Task: estimate the hybrid DFT (HSE06) result for orthorhombic cesium nickel uranium sulfide CsNiUS3 (Cmcm).
Answer: calculated bandgap 1.70 eV